Calculated properties

Task: estimate the r2SCAN meta-GGA result for a freestanding 3.1 nm (100) film of cobalt disilicide in Fm$\bar{3}$m (23 atomic layers, Si-terminated on both sides, T = 300 K, transport along [011]) (remark: not checked against measurements).
Answer: ballistic conductance per width 31.4 G₀/nm, ballistic conductance per cross-sectional area 0.784 ×10¹⁵ S/m², ratio to the bulk's ballistic conductance per area 0.982 and ratio to the bulk's conductivity (at the same constant relaxation time) 0.878

Task: estimate the r2SCAN meta-GGA result for a freestanding 1.1 nm (111) film of rhodium metal in Fm$\bar{3}$m (5 ML, T = 300 K, I ∥ [10$\bar{1}$]) (remark: not checked against measurements; magnetic here, unlike the bulk, perhaps spuriously; functionals differ widely on its moments).
Answer: ballistic conductance per width 25.1 G₀/nm, ballistic conductance per cross-sectional area 1.77 ×10¹⁵ S/m², ratio to the bulk's ballistic conductance per area 0.766, ratio to the bulk's conductivity (at the same constant relaxation time) 0.616 and share of the ballistic conductance in the better-conducting spin channel 50 %